Computed values

[optB88-vdW//rev-vdW-DF2] C6H6* dissociation to cyclo[CCHCHCHCHCH]* and H* over Mo(111) (remark: the same calculation in rev-vdW-DF2 missed its lab check): activation energy (Ea) relative to the adsorbed reactant state = 0.98 eV, transition-state energy relative to the gas-phase reactant = -0.81 eV
[RPBE//rev-vdW-DF2] C6* ring-to-chain transformation on the (10-15) surface of ruthenium, chain-C6: a chain of bare carbon atoms, ring-C6: a ring of bare carbon atoms: activation energy (Ea) relative to the adsorbed reactant state = 0.40 eV
[r²SCAN+rVV10//rev-vdW-DF2] CH2CNH(ads) → CHCNH(ads) + H(ads) on the Rh(111) surface (remark: the same calculation in rev-vdW-DF2 missed its lab check; the slab's lower magnetic state isn't used): activation energy (Ea) relative to the adsorbed reactant state = 0.72 eV, transition-state energy relative to the gas-phase reactant = -1.98 eV
[optB88-vdW//rev-vdW-DF2] CHCO(ads) → CHC(ads) + O(ads) on the Ir(211) surface (remark: the same calculation in rev-vdW-DF2 missed its lab check): activation energy (Ea) relative to the adsorbed reactant state = 1.62 eV